Task: estimate the PBEsol result for orthorhombic Sc2NiSb (Amm2, No. 38).
Answer: volume 19.5 Å³ per atom

Q: What does PBEsol give for tetragonal Ti4MoAl3 (P4/mmm, No. 123)?
A: The formation energy is -0.33 eV per atom.